According to WC, Mn₂CoB₂ in Cmmm, orthorhombic has a N(E) within ~0.4 eV of E_F of 0.796 states/eV per atom, a spin polarization around the Fermi energy of 0.14 % and a maximum local spin moment of 1.764 μ_B. At the optB88-vdW level, the (010) surface of Ta2WMo2 in Fmm2 (4.6 Å film) shows a WF of 4.8 eV. At the HSE06 level, substitutional zinc on the aluminum site in Mg₄AlSn in P4/mmm, tetragonal (1 in every 4 substituted) shows a N(E) within ~0.4 eV of E_F of 0.278 states/eV per atom. At the HSEsol level, Pu₂BiSb in P4/mmm, tetragonal shows a calculated band gap of 0.0 eV. At the r2SCAN+rVV10+SOC level, Tl substituting for K in Rb2KRhF6 in Fm-3m (1 in 4) shows a ΔE_sub of 3.0 eV. At the HISS level, Sr₂CdSb₂(1 0 0) in Cmc2₁, orthorhombic (film 4.7 angstroms in thickness) shows an E_vac − E_VBM of 4.3 eV. According to PBEsol, TaCu₅ in P4/mmm, tetragonal has a V/N of 12 A^3/atom. At the r2SCAN level, neutral boron at an interstitial site in Pt₇Cu₂ in P3̄1m, trigonal (27-atom supercell) shows a N(E) within ~0.4 eV of E_F of 0.865 states/eV per atom. At the r2SCAN level, the (100) surface of CaCo2BP in I4mm (3.6 Å film) shows a WF of 3.4 eV. At the PBEsol level, LaSb₂ in P4/nmm, tetragonal shows a N(E) within ~0.2 eV of E_F of 0.834 states/eV per atom. According to LDA, substitutional indium on the cadmium site (site 2 of 2) in MgCd₂Hg₄Te₇ in P1, triclinic (1 in every 4 substituted) (remark: doubtful: it includes the strain energy of another functional's geometry) has a ΔE_sub of 0.5 eV. At the r2SCAN level, KFeAs in P4/nmm, tetragonal shows a magnetic moment of 0.7 μ_B/atom. According to vdW-DF3-opt1, a neutral Al vacancy in In3AlN2P2 in Amm2 (32-atom cell) has a calculated gap between the highest occupied and lowest unoccupied levels of 0.000 eV. According to r2SCAN, MgScZn₃ in Cmcm, orthorhombic has a V/N of 17 A^3/atom. According to LDA, a neutral nickel-on-hafnium antisite in HfRuNiSi₂ in I4̄m2, tetragonal (25-atom cell, chemical potentials of the pure elements) (remark: doubtful: it includes the strain energy of another functional's geometry) has a formation energy E_f of 3.1 eV. According to r2SCAN, substitutional tin on the aluminum site (site 2 of 3) in Sr₂AuAg₃Al₄ in C222, orthorhombic (1 in every 12 substituted) has a N(E) within ~0.4 eV of E_F of 0.426 states/eV per atom. At the r2SCAN+D3(BJ) level, CaPdCuZn(112̄0) in R3m, rhombohedral (film 6.4 angstroms in thickness) (remark: doubtful) shows a N(E) within ~0.2 eV of E_F of 0.346 states/eV per atom. According to WC, substitutional nitrogen on the oxygen site (site 1 of 3) in La₂Si₂O₇ in C2/m, monoclinic (1 in every 21 substituted) has a cell spin magnetic moment of 1 μ_B and a maximum local spin moment of 0.823 μ_B. At the r2SCAN level, Li₂BaCd₂Ge₂ in R3̄m, rhombohedral shows a N(E) within ~0.2 eV of E_F of 0.219 states/eV per atom. According to PBEsol, the neutral tellurium self-interstitial in Th₇Te₁₂ in P6̄, hexagonal (38-atom supercell) has a N(E) within ~0.4 eV of E_F of 0.345 states/eV per atom. At the MS0 level, substitutional sulfur on the arsenic site (site 3 of 4) in In₃Ga₃P₂As₄ in P1, triclinic (1 in every 8 substituted) shows a calculated gap between the highest occupied and lowest unoccupied levels of 0.000 eV. At the HSE06 level, H₂MnPCO₆ in C2/m, monoclinic shows a lattice parameter a of 6.075 Å, a b of 15.08 Å and a lattice constant c of 5.508 Å. According to PET-OMat-S (machine-learned potential), YNiSn in P6̄2m, hexagonal has an arithmetic mean of the Voigt and Reuss shear moduli of 46.90 GPa, a Hill Young's modulus E_H of 120.4 GPa, an elastic constant C11 of 155.0 GPa, an elastic constant C12 of 46.02 GPa, an elastic constant C13 of 78.61 GPa and an elastic constant C33 of 116.7 GPa. At the r2SCAN+SOC level, the neutral carbon self-interstitial in Ta₃Nb₂TiC₆ in P1, triclinic (24-atom cell, chemical potentials of the pure elements) (remark: doubtful: it includes the strain energy of another functional's geometry) shows a formation energy E_f of 5.3 eV.